{"formula": "w-AlN", "case": "zinc–magnesium defect pair (ZnAl–MgAl), lowest-energy configuration for each charge state", "xc": "r²SCAN", "remark": "not checked against measurements", "relaxation volume ΔV_rel of the 0 charge state [Å³]": 7.9, "formation energy sensitivity to equibiaxial tensile strain in the (001) plane for the defect with charge 0, ∂E_form/∂ε [meV/%]": -215, "strain derivative of the defect formation energy for uniaxial stress along [100] (tensile strain positive), charge state 0, minimum over defect orientations [meV/%]": -110, "dE_f/dε for uniaxial stress ∥ [100] (ε > 0 in tension, q = 0, max. over orientations) [meV/%]": -60}
{"formula": "hydroxylated h-La2O3(0001) with 10.0 OH/nm²", "case": "reaction O-AlMeCl* + H2O → O-AlCl(OH)* + CH4 (co-reactant's ligand exchange; following O-H* + AlMe2Cl → O-AlMeCl* + CH4; the grafted Al is bonded to one O and one OH of the surface), slab model with a 1.20 nm² lateral cell", "xc": "ωB97M-V//r2SCAN+rVV10", "remark": "not checked against measurements", "E_ads of the unreacted molecule (negative = bound) [eV]": -0.84, "reaction energy after desorption of the gaseous product, relative to the separated reactants [eV]": -1.48, "E_rxn at the most stable site found (separated products vs. separated reactants) [eV]": -1.54, "E(adsorbed products) − E(separated reactants), before desorption [eV]": -1.65, "E_des of the gaseous product [eV]": 0.17}